Calculated properties

crystal  symmetry  method  remark  electron effective mass [m_0]
Ba₂GaO₆Sb  Fm-3m, #225  PBEsol  -  0.13
SrPbHgO2ICl  Cm  MGGAC  -  1.20
SrAu2GeS2Se2  C2  PBEsol  doubtful  0.30
CaCl₃N₃Sr₃Zn₂  Cm, #8  PBEsol  -  0.29
S₂Sb₂Se  R-3m, #166  rev-vdW-DF2  -  0.16
CsI₅In₄  I4/m, #87  PBEsol  -  0.43
AtSSb  P2₁/m, #11  r2SCAN  -  0.24
FI₂KSn  P2₁/m, #11  LDA  doubtful  0.63
MgCd3S2Te2  P3m1  SCAN  -  0.13
CaMg₂S₃  P-3m1, #164  PBEsol+D3(BJ)  -  0.45
ScGaAl2N4  P3m1  mBEEF  -  0.97
Na2MgZrSe4  P2/m  r2SCAN  -  0.52
BGa₅InP₇  R3m, #160  HSE12s  -  0.23
GeMgSe₂  P-3m1, #164  HLE17  -  0.20
HInO₃Sr₂  I4mm, #107  LDA  -  0.51
ordered AlP₀.₈₇₅As₀.₁₂₅  F-43m, #216  r2SCAN+D4  -  0.31
SrTa2S5O  Cm  r2SCAN  -  0.97
Zn3Se2Te  P3m1  PBEsol  -  0.08
N₄WZn₃  I-42m, #121  LDA  doubtful  0.63
PbGaAlSe4  P4/nbm  r2SCAN  -  0.17
BrCsIK  R3m, #160  PBEsol  -  0.35
Mg2Cd3SeTe4  R3m  vdW-DF2  -  0.09
CdPbSSe  P3m1, #156  HISS  -  0.72
Al₄AsP₂Sb  P3m1, #156  M11-L  -  0.39